DFT results

formula, symmetry, functional, result
lanthanum rhodium platinum germanide (La2RhPtGe4), Amm2, DFT-r2SCAN, shortest Rh–Ge bond length 2.43 Å; shortest Pt–Ge bond length 2.46 Å; shortest La–Ge bond length 3.26 Å
copper zirconium sulfide (CuZr5S10), P1, DFT-r2SCAN, shortest Cu–S bond length 2.28 Å; shortest Zr–S bond length 2.53 Å
Y(IO3)3, P2_1/c, DFT-r2SCAN, shortest I–O bond length 1.79 Å; shortest Y–O bond length 2.24 Å
Yb-In-Ga compound Yb2In3Ga, P3m1, DFT-r2SCAN, shortest In–Ga bond length 2.84 Å; closest In–In contact distance 2.86 Å; shortest Yb–Ga bond length 3.09 Å; shortest Yb–In bond length 3.16 Å
Li3HoSb2, P-3m1, DFT-r2SCAN, shortest Li–Sb bond length 2.72 Å; closest Li–Li contact distance 2.81 Å; shortest Ho–Sb bond length 3.15 Å
C18H18O4S2, C2, r²SCAN+rVV10, shortest C–H bond length 1.08 Å; shortest C–O bond length 1.22 Å; closest C–C contact distance 1.38 Å; shortest C–S bond length 1.76 Å
K2AgCl2F2, Cmce, DFT-r2SCAN, shortest Ag–F bond length 2.11 Å; shortest Ag–Cl bond length 2.48 Å; shortest K–F bond length 2.78 Å
Hf8Co3Pd, C222, DFT-r2SCAN, shortest Hf–Co bond length 2.64 Å; shortest Hf–Pd bond length 2.73 Å
lead indium chromium fluoride (PbIn2CrF8), P-1, r²SCAN+U, shortest Cr–F bond length 1.95 Å; shortest In–F bond length 2.13 Å; shortest Pb–F bond length 2.44 Å
LaY3Sc, C2/c, DFT-r2SCAN, shortest Y–Sc bond length 3.21 Å; closest La–La contact distance 3.47 Å
Ba-Co-Ga compound BaCoGa4, Pmma, DFT-r2SCAN, shortest Co–Ga bond length 2.28 Å; shortest Ba–Ga bond length 3.34 Å
gadolinium tungsten oxide (Gd2W3O12), Pba2, DFT-r2SCAN, shortest W–O bond length 1.76 Å; shortest Gd–O bond length 2.26 Å
Sc-Pd-Ag compound Sc5Pd6Ag, Immm, DFT-r2SCAN, shortest Sc–Pd bond length 2.75 Å; shortest Pd–Ag bond length 2.94 Å
LiBaAgSiS4, I-4, DFT-r2SCAN, shortest Si–S bond length 2.13 Å; shortest Li–S bond length 2.50 Å; shortest Ag–S bond length 2.63 Å; shortest Ba–S bond length 3.21 Å
AmSbO4, P2_1/c, DFT-r2SCAN, shortest Sb–O bond length 1.96 Å; shortest Am–O bond length 2.32 Å
Fe-Co compound Fe5Co2, I4/mmm, DFT-r2SCAN, closest Co–Co contact distance 2.44 Å; shortest Fe–Co bond length 2.44 Å; closest Fe–Fe contact distance 2.47 Å